DFT results

With r2SCAN+rVV10, we obtain for a free-standing fluorite (Fm-3m) CeO2(110) slab with 8 cation layers (4 H2O(ads) per side per cell, cell area 42 Å²) (remark: not checked against measurements) a mean H2O–cation bond distance for surface H2O with 1 cation neighbour of 2.58 Å and an avg. H2O Bader charge (at the surface, bound to 1 cation) of -0.02 e.

With r2SCAN+rVV10, we obtain for a free-standing (100) slab of polar orthorhombic (Pca21) Hf0.5Zr0.5O2 with 8 cation layers (spontaneous polarization along c, Hf/Zr/Hf/Zr plane sequence, top and bottom surfaces each with 2 H2O added per 26 Å²) (remark: not checked against measurements) a ⟨d(M–H2O)⟩ for H2O bound to 1 cation on the P− face of 2.34 Å and an average Bader charge qB of H2O attached to 1 cation on the negatively polarised face of 0.01 e.

Calculations on a freestanding HfO2 membrane with (110) faces and 8 cation layers, derived from the cubic Fm-3m polymorph (2 H2O(ads) per side per cell, cell area 36 Å²) with r2SCAN+rVV10 (remark: not checked against measurements; the film left that phase as it relaxed, and what it became depends on the search) yield a mean H2O–cation bond distance for surface H2O with 1 cation neighbour of 2.22 Å and an avg. H2O Bader charge (at the surface, bound to 1 cation) of 0.03 e.

With r2SCAN+rVV10, we obtain for a free-standing (101) slab of polar orthorhombic (Pca21) ZrO2 with 8 cation layers (polar axis along c, 4 H2O adsorbed on each surface and 1 H⁺ transferred from the positive to the negative surface per 37 Å² cell) (remark: not checked against measurements) an avg. H2O–cation bond length (H2O bound to 1 cation, positive polar face) of 2.37 Å and a mean q_Bader of H2O bound to 1 cation (P+ surface) of -0.01 e.

Calculations on a free-standing (100) film of 6 cation layers cut from β (C2/m) Ga2O3 (indexed on a 12.2 × 3.0 × 5.8 Å cell, 2×1 cell, with 2 H2O taken up on each face per 35 Å² cell) with r2SCAN+rVV10 (remark: not checked against measurements; sensitive to the arrangement of H) yield an average bond length d of H2O with 1 cation neighbor on the higher-vacuum-level side of 2.11 Å and a mean Bader charge on H2O coordinated to 1 cation on the higher-vacuum-level side of 0.04 e.

With r2SCAN+rVV10, we obtain for a (210) slab in vacuum with 16 cation layers cleaved from bulk rock-salt MgO (space group Fm-3m) ((2×1) cell, 4 H2O(ads)/39 Å² on each side) (remark: not checked against measurements) a mean H2O–cation bond distance for surface H2O with 1 cation neighbour of 2.17 Å and an avg. H2O Bader charge (at the surface, bound to 1 cation) of -0.06 e.

With r2SCAN+rVV10, we obtain for a substrate-free film of 10 cation layers cut parallel to (11-20) from a wurtzite-type ZnO crystal (P63mc) (2 H2O(ads) per side per cell, cell area 29 Å²) (remark: not checked against measurements; sensitive to the arrangement of H) an avg. bond length of H2O bound to 1 cation (lower-E_vac face) of 2.02 Å and an average net Bader charge of H2O with 1 cation neighbor at the lower-vacuum-level surface of 0.01 e.